Simulation summary

transition-state theory on optB88-vdW//r²SCAN+rVV10 (no better than guessing on published processes) predicts that the initial uptake of (1-ethyl-1,4-cyclohexadiene)(ethylbenzene)ruthenium with no inhibitor on bare Pt(111) versus amorphous SiO2 with 4.1 OH per nm² (precursor at 10 Pa) (remark: r2SCAN+rVV10 missed its lab check on sticking probabilities; first steps on ideal surfaces, not a film's selectivity; one patch of a glass that a learned potential made; the reference surface relaxed to a lower form; the slab has a lower form; this approach missed its lab check on selectivity; uptake on Pt(111) may be too high; uptake on SiO2 is rough) has a log10 of the uptake rate ratio of Pt(111) to SiO₂ at 150 °C of 0.9.